Within ωB97X-D3(BJ), the product complex of the gas-phase protolysis TaF5 + HBr → TaBrF4 + HF (singlet) is found to have a S − S(separated reactants) at 298 K and 1 bar of -124.4 J/(mol K) and a sum of Hirshfeld charges on the atoms of the first reactant of -0.05 e.
Within ωB97X-D3(BJ), the entrance-channel complex of the gas-phase Hf(CH3O)4 + OH → Hf(CH3O)3(HCHO) + H2O abstraction (spin multiplicity 2) is found to have a S − S(separated reactants) at 298 K and 1 bar of -127.0 J/(mol K), a r(Hf–O) for the extra bond linking the two reactants of 2.00 angstrom, a Mayer bond order of the additional Hf–O bond between the two reactants of 0.96, a sum of Hirshfeld charges on the atoms of the first reactant of 0.26 e and an α minus β electron population on the first reactant's atoms of 0.99.